Simulation summary

Si6Ge5Sn (space group Cm, #8), +3% shear strain between [010] and [100]; DFT (PBE); mean nearest-neighbour distance: 2.413 Å; shortest Sn–X distance (X in the first shell): 2.545 Å; longest Sn–neighbour distance in the first coordination sphere: 2.643 Å
MgHf2O5 (space group Cmcm, #63), +1% biaxial strain in the (010) plane, other dimensions held; DFT (PBEsol); mean nearest-neighbour distance: 2.017 Å; shortest Hf–X distance (X in the first shell): 1.971 Å; longest Hf–neighbour distance in the first coordination sphere: 2.227 Å
NiAl2 (space group P-3m1), -2.4% uniaxial strain along [0001], other dimensions held; DFT (PBEsol); mean nearest-neighbour distance: 2.426 Å; shortest Al–X distance (X in the first shell): 2.426 Å; longest Al–neighbour distance in the first coordination sphere: 2.426 Å
ordered Mg0.25Cd0.5Zn0.25Te (space group Cm, #8), +4.5% shear strain between [100] and [010]; r2SCAN meta-GGA; mean nearest-neighbour distance: 2.734 Å; shortest Zn–X distance (X in the first shell): 2.655 Å; longest Zn–neighbour distance in the first coordination sphere: 2.714 Å
MoO3 (space group Pna21), +0.75% shear strain between [001] and [010]; DFT-LDA; mean nearest-neighbour distance: 1.770 Å; shortest Mo–X distance (X in the first shell): 1.743 Å; longest Mo–neighbour distance in the first coordination sphere: 2.140 Å
InGaAlP3 (space group P3m1, #156), on the lattice of InGaAlAs3; DFT (PBEsol); mean nearest-neighbour distance: 2.475 Å; average P-site bond length (4 nearest neighbors): 2.518 Å
Sr2CeWS6 (space group P4/mmm, #123), on the lattice of Ba2CeWS6; DFT (PBEsol); mean nearest-neighbour distance: 2.647 Å; average Sr-site bond length (12 nearest neighbors): 3.530 Å
ordered Cd0.25Mg0.75O (space group P3m1, #156), +3.6% shear strain between [0001] and [11-20]; DFT (PBE); mean nearest-neighbour distance: 2.011 Å; shortest Mg–X distance (X in the first shell): 1.983 Å; longest Mg–neighbour distance in the first coordination sphere: 2.030 Å